formula & symmetry & functional & bulk elastic modulus [GPa] \\
\hline
K$_{3}$SI & R3 & PBE+D3(BJ) & 13 \\
HfZr3Cr2N6 & P-3m1 & MACE-MPA-0 (machine-learned potential) & 202 \\
zirconium titanium telluride (Zr$_{6}$TiTe$_{2}$) & P-62m & MACE-MPA-0 (machine-learned potential) & 107 \\
Zn2Cd2SeTe3 & C2 & PET-OMAD-S+D3(BJ) (machine-learned potential) & 52 \\
ordered Cd$_{0.5}$Hg$_{0.5}$Te & Cm & PBEsol & 42 \\
Fe-In compound Fe$_{3}$In$_{2}$ & R-3m & PET-OMat-S (machine-learned potential) & 85 \\
ZnTeO$_{4}$ & F-43m & PBEsol & 64 \\
strontium ruthenium niobium oxide (Sr$_{2}$RuNbO$_{6}$) & P4/mmm & MACE-MPA-0 (machine-learned potential) & 153 \\